{"compound": "antipolar orthorhombic Pbca HfO2 with a scandium cation fraction of 12.5% and a compensating oxygen-vacancy concentration of 3.12% of O sites", "system": "in-plane lattice fixed to the polar phase's (111) plane at 0% biaxial strain, most stable orientation of this phase, one Hf28Sc4O62 special quasirandom structure", "method": "r2SCAN+rVV10", "effective coordination number of Sc": 6.3, "mean bond length of Sc [Å]": 2.140, "effective coordination number of Hf": 6.6, "mean bond length of Hf [Å]": 2.123, "effective coordination number of O": 3.4, "mean bond length of O [Å]": 2.125}